Within HSE06 ΔSCF on r2SCAN+rVV10 geometries, a Ta atom (in Cl4Ta; bonded to 4 Cl, and to N of the surface) of the adsorbed product of the step N-H* + TaCl5 → N-TaCl4* + HCl on NH2- and NH-covered beta-phase Si3N4(0001) (6.0 and 6.0 per nm², respectively) (θ = 0.67 nm⁻²) (remark: not checked against measurements; the product may have lower forms; less sure for a transition metal in a compound) is found to have a ΔBE(Ta 4f7/2) vs. gas-phase TaCl5 (reference Ta bonded to 5 Cl) of -4.55 eV. an α-In2Se3-type monolayer of Al2Se3 at the transition state of uniform reversal with its dipole opposite to the polar form's (fourfold-coordinated metal beneath, sixfold above, external out-of-plane field D/ε0, positive upward, fixed geometry) was studied in r2SCAN+rVV10 (remark: not checked against measurements), where its energy relative to the polar phase under an electric field of 2 V/nm equals 118.95 meV per 5-atom cell. An O atom (bonded to 4 In; 3.90 Å from the defect) at an O vacancy (charge 0; the missing O was bonded to 4 In; nearest metals In at 1.7 Å, In at 2.1 Å, In at 2.1 Å, In at 2.3 Å and Ga at 3.3 Å) in a-In–Ga–Zn–O with cation ratio In:Ga:Zn = 3:2:1 was studied in LAK on r2SCAN geometries (remark: such values missed their lab check; a learned potential made the glass), where its C_Q(¹⁷O) equals 2.45 MHz. the reaction Ru(cyclo[CH2CHCHCHCHCH])(PhEt)* → Ru(PhEt)* + cyclo[CH2CHCHCHCHCH]* on Ru(10-15) (PhEt: ethylbenzene) was studied in optB88-vdW//rev-vdW-DF2 (remark: the same calculation in rev-vdW-DF2 missed its lab check; an adsorbate's ring lies on the surface, and has nearly left its metal), where its E_TS − E_IS, with the adsorbed reactant as initial state equals 0.19 eV. BCl3 adsorbed on α-quartz SiO2(10-10) with 7.6 vicinal silanols per nm² (molecular adsorption, coverage 0.76 nm⁻²) was studied in r2SCAN+rVV10, where its Bader net charge on the adsorbed molecule or its fragments equals 0.01 e and its vacuum level shift upon adsorption equals 0.60 eV. Cr on Al's site in wurtzite AlN in P63mc (charge -1, spin 2, about C3v symmetry, nucleus: Cr with 4 N at 2.03 to 2.07 Å, part of the defect and with the most spin) was studied in DD-PBE0 on HSE06 geometries (remark: transition-metal guests' couplings missed their lab check; the orbital term is left out, and may be large), where its ⁵³Cr isotropic hyperfine parameter a equals 22.0 MHz and its axial part (A∥ − A_iso)/2 of the ⁵³Cr hyperfine tensor equals 6.54 MHz. An In atom (bonded to 5 O; to 6 O without the defect; 2.44 Å from the defect) at an O vacancy (charge +2; the missing O was bonded to 2 In and 1 Ga; nearest metals Ga at 2.0 Å, In at 2.4 Å, In at 2.4 Å, Zn at 3.1 Å and Ga at 3.3 Å) in a-In–Ga–Zn–O with cation ratio In:Ga:Zn = 2:1:2 was studied in DFT-r2SCAN (remark: not checked against measurements; a learned potential made the glass; without the cell's charged background, about 0.2 eV higher per unit of positive charge; with the core hole its sign may differ), where its initial-state In 1s core-level shift (CLS) from the mean In binding energy in the defect-free film equals 0.46 eV and its defect-induced initial-state shift in the In 1s binding energy of the same atom equals 0.47 eV. Within PBEsol on HSE06 geometries, a complex of substitutional Zr on the Hf site and N in an interstitial position (Zr_Hf–N_i) in monoclinic hafnium dioxide in P2_1/c (charge 0, spin 1/2, about C1 symmetry, nucleus: Zr with 7 O at 2.05 to 2.32 Å and 1 N at 2.73 Å, part of the defect, 2.73 Å from the atom with the most spin) (remark: this charge is never the stable one; the isotropic part lacks core polarization) is found to have a ⁹¹Zr dipolar hyperfine term T (A∥ = a_iso + 2T) of -0.75 MHz. An O atom (bonded to 2 Ga and 1 Zn; 2.52 Å from the defect) at an O vacancy (charge +2; the missing O was bonded to 1 Ga and 2 Zn; nearest metals Zn at 2.1 Å, Zn at 2.1 Å, Ga at 2.5 Å, Zn at 2.9 Å and Zn at 3.3 Å) in amorphous Ga-Zn oxide (Ga:Zn = 1:2) was studied in DFT-r2SCAN (remark: such values missed their lab check; a learned potential made the glass; includes a lasting rearrangement of the glass), where its C_Q(¹⁷O) equals 5.82 MHz and its electric field gradient asymmetry parameter equals 0.29. An O atom (bonded to 2 Ga and 1 Zn; 3.81 Å from the defect) at interstitial H (charge +1; as a hydroxyl; nearest metals Ga at 2.6 Å, Ga at 2.6 Å, In at 2.7 Å, Zn at 2.8 Å and Ga at 2.8 Å) in amorphous In-Ga-Zn oxide (In:Ga:Zn = 2:3:1) was studied in DFT-r2SCAN (remark: not checked against measurements; a learned potential made the glass; includes a lasting rearrangement of the glass; without the cell's charged background, about 0.2 eV higher per unit of positive charge; with the core hole its sign may differ), where its initial-state O 1s core-level shift (CLS) from the mean O binding energy in the defect-free film equals 0.12 eV and its defect-induced initial-state shift in the O 1s binding energy of the same atom equals 0.08 eV. Within r2SCAN+rVV10, the etch step F(g) → F (on the site's own Sn), with none of the surface's bonds parted (the first reaction of F• near the Sn-Si back bond of (*Si)2SnF2; once the site has reacted with 1 F2; Sn in place of the reacting Si atom) on Si(100)-(2×1):F with one F on each dimer atom (periodic surface cell, 1.18 nm² in area) (remark: not checked against measurements; its electronic state is in doubt) is found to have a reaction energy from the separated reactants to the product of -3.25 eV. Within rev-vdW-DF2, the reaction ScCp2Cl* → Sc(cyclo[CCHCHCHCH])CpCl* + H* on Al/Sc-terminated Al3Sc(111) precovered with 10.3 H per nm² (slab area 2.03 × 10⁻¹⁴ cm² per cell) (remark: this method missed its lab check on clean surfaces' barriers; any barrier to entering the layer is left out) is found to have a transition-state energy referenced to the vapour-phase reactant of 0.07 eV. Substitutional Tc on the Al site (Tc_Al) in alpha-aluminium oxide in R-3c (charge +2, spin 1, about C1 symmetry, nucleus: O with 3 Al at 1.88 to 2.04 Å and 1 Tc at 1.93 Å, 1.93 Å from the atom with the most spin) was studied in DFT-HSE06, where its net p-electron spin within the atom's projector augmented-wave sphere equals 0.083 electrons. Cr substituting for Ga at the 180° domain wall on (21-30) in wurtzite GaN (kinked IDB*, kink spacing 2½ cells, migrating by kink motion, charge state 0, one defect per 87 Å² of wall) was studied in PBEsol on r2SCAN+rVV10 geometries (remark: not checked against measurements), where its E_b (wall step through the defect, easier direction) equals 0.939 eV, its energy barrier for the domain wall to step through the defect in the harder direction equals 0.959 eV, its overall energy barrier for the domain wall to pass the defect, easier direction equals 1.384 eV, its E_a for domain-wall motion past the defect (overall, hard direction) equals 1.388 eV and its total barrier to moving the same area of domain wall with no defect present equals 1.095 eV. A Si atom (in SiH3; bonded to 3 H, and to 5 Cu of the surface) of the adsorbed product of the step SiH4 → SiH3* + H* on clean (110) surface of copper (θ = 0.93 nm⁻²) was studied in PBEsol ΔSCF on r2SCAN+rVV10 geometries (remark: its lab check passed, but had no case like this; the product may have lower forms), where its Si 2p3/2 core-level binding energy relative to E_F (calibrated against one experimental peak) equals 100.09 eV. Within PBEsol ΔSCF on r2SCAN+rVV10 geometries, a Zr atom (in C7H12NZr; bonded to H, N and 5 C, and to 2 O of the surface) of the adsorbed product of the step O-Zr(C5H5)(NMe2)2* → O-ZrH(C5H5)(NMe2)* + MeN=CH2 (earlier: ZrCp(NMe2)3 binds at O-H and loses NMe2 as HNMe2) on hydroxylated monoclinic ZrO2(-111), with 4.5 bridging OH per nm² (coverage 0.75 per nm²) (remark: not checked against measurements; the product may have lower forms; less sure for a transition metal in a compound) is found to have a Zr 3d5/2 core-level binding-energy shift relative to Zr bonded to 3 N and 5 C in gaseous ZrCp(NMe2)3 of -0.02 eV. Substitutional Cd on the Al site (Cd_Al) in zinc blende aluminium phosphide (at the chemical-potential limit giving the lowest formation energy, Δμ(Cd) = -0.07 eV, Δμ(Al) = -1.23 eV (elemental references)) was studied in r2SCAN with HSE06 band edges + a polaron self-interaction correction (remark: not checked against measurements), where its formation energy E_f of the defect with charge 0 for a Fermi level at the top of the valence band equals 1.23 eV. the pre-reaction complex of the gas-phase ligand exchange TaHI4 + BH3 → TaH2I3 + BH2I (singlet state) was studied in PBE0-D3(BJ)//ωB97X-D3(BJ) (remark: not checked against measurements), where its 298 K enthalpy referenced to the isolated reactants equals -153.5 kJ/mol. Within harmonic transition-state theory on optB88-vdW//rev-vdW-DF2, the reaction chd* → cyclo[CH2CHCHCHCHCH]* + H* on Ir(111) precovered with 1.9 (Cp) per nm² (1.61 nm² cell, chd: 1,3-cyclohexadiene) (remark: the same calculation in rev-vdW-DF2 missed its lab check on clean surfaces' barriers; the layer has a lower arrangement that the search missed; may be too fast, as any rise to the separated fragments isn't counted) is found to have a log10 of the forward rate constant in s⁻¹ at 200 °C of 6.4, a log10 of the forward rate constant in s⁻¹ at 300 °C of 7.6 and a log10 of the forward rate constant in s⁻¹ at 400 °C of 8.4. Within ωB97X-D3(BJ), the gas-phase PtCl2(CO) + PH3 → PtH(PH2)Cl2(CO) oxidative addition transition state (on the singlet potential energy surface) is found to have a distance between the P and H atoms of the bond being broken of 1.49 Å, a MBO(P–H) for the breaking bond of 0.79, a d(Pt–P) of the forming bond of 2.40 Å, a Mayer bond order between the bond-forming Pt and P atoms of 0.53, a d(Pt–H) of the forming bond of 1.97 Å and a Mayer bond order between the bond-forming Pt and H atoms of 0.18. Within harmonic transition-state theory on r2SCAN+rVV10//rev-vdW-DF2, the surface reaction RuF5* → RuF4* + F* on CsCl-type RuSi (110), Ru/Si-terminated, carrying 14.4 Si per nm² beforehand (slab area 0.97 × 10⁻¹⁴ cm² per cell) (remark: the same calculation in rev-vdW-DF2 missed its lab check on clean surfaces' barriers; an adsorbed state may be short-lived; it may split as it lands; no saddle was found on the path; may be too fast, as any rise to the separated fragments isn't counted; further bonds break past the saddle) is found to have a log10 of the forward rate constant in s⁻¹ at 200 °C of 13.0, a log10 of the forward rate constant in s⁻¹ at 300 °C of 13.1 and a log10 of the forward rate constant in s⁻¹ at 400 °C of 13.1. Within r2SCAN on HSE06 geometries, substitutional Os on the Ti site (Os_Ti) in rutile titania (charge 0, spin 1, about D2h symmetry, nucleus: O with 3 Ti at 1.90 to 1.99 Å, 5.39 Å from the atom with the most spin, mean of 4 alike) (remark: in a test radical the isotropic part was over 25% off the all-electron value) is found to have an isotropic ¹⁷O hyperfine constant A_iso of -0.38 MHz and a ¹⁷O anisotropic HFCC A_aniso (A∥ = A_iso + 2A_aniso) of -0.28 MHz. An O atom (of a hydroxyl; neighbours Ga at 1.90 Å (which has 4 O), Ga at 1.94 Å (4 O); H at 0.979 Å; 0.98 Å from the defect) at interstitial H (charge +1; as a hydroxyl; nearest metals Ga at 2.4 Å, Ga at 2.4 Å, Ga at 3.0 Å, Ga at 3.1 Å and In at 3.4 Å) in amorphous In-Ga oxide (In:Ga = 1:2) was studied in r2SCAN with half a core hole (remark: such values missed their lab check; a learned potential made the glass), where its O K-edge XAS onset shift vs. the same atom in the defect-free structure equals 2.83 eV and its centre-of-gravity shift of the O K-edge absorption spectrum with respect to the same atom in the defect-free cell equals 1.36 eV. One impact of a neutral 5 eV Cl atom on bare TiN(100) surface (incident along the normal, aimed at a point 0.1 Å from the highest Ti atom, on a line that passes 0.10 Å from Ti 0.2 Å below the top and 0.10 Å from N 2.2 Å below the top, slab at 0 K) was studied in r2SCAN molecular dynamics (remark: one trajectory, not a mean), where its maximum depth d_max of Cl below the topmost host atom (negative above it) equals -1.52 Å, its closest-approach distance r_min of the projectile to any nitrogen atom equals 2.66 Å and its closest-approach distance r_min of the projectile to any titanium atom equals 1.65 Å. Within rev-vdW-DF2 with spin-orbit coupling, a bilayer of GaSe-type GaInS2 (S-In-Ga-S from the bottom) on HfSe2 in AbC AbbA stacking (sites lettered from the bottom, anions in capitals, strained to a common lattice) (remark: not checked against measurements) is found to have a zone-center VBM energy with the top-side vacuum level set to zero of -5.179 eV, a fraction of the VBM probability density in layer 1 from the bottom of 100 %, a fraction of the VBM probability density in layer 2 from the bottom of 0.00 %, a conduction band edge at M with respect to the vacuum level above the slab of -4.879 eV, a contribution of layer 1 from the bottom to the conduction band minimum of 99 % and a contribution of layer 2 from the bottom to the conduction band minimum of 1 %. Within DFT-r2SCAN, a complex of substitutional Si on the Ga site and substitutional Zn on the Ga site (Si_Ga–Zn_Ga) in gallium(III) nitride (charge 0, C1 symmetry, local vibrational mode: the 8th highest of 8, in a phonon gap) is found to have a fractional contribution of the defect's silicon atom to the kinetic energy of the mode of 0.37, a modal KE fraction (N neighbour, 1.74 Å from defect Si) of 0.16, a KE(N)/KE(mode) for N at 1.79 Å from defect Si (higher ratio of 2 such atoms) of 0.10, a kinetic energy distribution (KED) fraction for one gallium atom in the vicinity of the defect of 0.08, a modal KE fraction (N neighbour, 1.78 Å from defect Si) of 0.04 and a proportion of the vibrational mode's kinetic energy carried by an N neighbour 1.79 Å away from the Si of the defect (lesser share of 2 such neighbours) of 0.03. interstitial O near the interface of amorphous HfO2 on amorphous In3GaZn2O8 (4.3 Å into the amorphous In3GaZn2O8 from interface 2, bonded to 1 In + 2 O at charge +2, bonded to 3 In + 1 Zn at charge -2) was studied in DFT-HSE06 (remark: one site in one model; a metastable level; the glass itself may hold the carrier; includes a wider rearrangement of the stack; not converged with the cell's size; this method missed its lab check), where its -1/-2 CTL referenced to the VBM of amorphous HfO2 equals 1.01 eV and its (-1/-2) charge transition level below the CBM of amorphous HfO2 equals 4.55 eV. Within HSE06 on r2SCAN+rVV10 geometries, monolayer CuAlP2S6 in the CuInP2S6 structure (relaxed from a polar start, dipole up) (remark: not checked against measurements; another form is lower than the polar one) is found to have a calculated E_gap of 3.38 eV. Within r2SCAN on HSE06 geometries, a complex of substitutional Al on the Zr site and H in an interstitial position (Al_Zr–H_i) in hafnium zirconate in Pc (polar orthorhombic phase, Hf and Zr in alternate (001) planes, charge -1, spin 1/2, about C1 symmetry, nucleus: Hf with 7 O at 2.06 to 2.24 Å, 3.45 Å from the atom with the most spin) (remark: hardly checked against measurements for such a metal; this charge is never the stable one; the isotropic part lacks core polarization) is found to have an isotropic hyperfine coupling constant of ¹⁷⁷Hf of 26.9 MHz and a dipolar ¹⁷⁷Hf hyperfine coupling constant T (A∥ = a_iso + 2T) of -0.75 MHz. Within optB88-vdW//rev-vdW-DF2, Ta(CH3)3Cl2* + Al* → Ta(CH3)3Cl* + AlCl* on Al-terminated Al3Ta(110) with an Al precoverage of 17.2 per nm² (slab area 1.4 × 10⁻¹⁴ cm² per cell) (remark: the same calculation in rev-vdW-DF2 missed its lab check on clean surfaces' barriers; a lower path, on which other bonds change too, may exist; the clean surface's value is doubtful; it binds differently on the clean surface) is found to have a transition-state destabilisation relative to the clean surface, both energies referenced to the gas (positive = less stable) of 0.73 eV. vacancy-compensated Y-doped Pca2₁ Hf0.75Zr0.25O2, Y on 12.5% of cation sites and vacancies on 3.12% of O sites (zero stress, single Hf21Zr7Y4O62 SQS cell, homogeneous polarization switching with polar and spacer layers interchanged) was studied in r2SCAN+rVV10, where its average displacement of the anions with respect to the cations equals 0.462 Å and its effective charge of an anion over its travel equals -1.97 e. Within DD-PBE0, fluorine substituting for oxygen in amorphous InGaZnO4 (where the host O had one 1.83 Å bond to Ga and three bonds to In of 2.11, 2.18 and 2.27 Å) (remark: a learned potential made the glass; not checked against measurements; one site in one model) is found to have a Fermi level, counted upwards from the conduction band minimum, at which the ion takes two electrons and parts into a neutral O vacancy and a distant ion (charge +1) of 0.03 eV.